{"compound": "ReMoS2Se2", "space_group": "Cm, no. 8", "system": "nanosheet, 2L", "method": "PBE+D3(BJ)", "cleavage energy [J/m^2]": 0.64}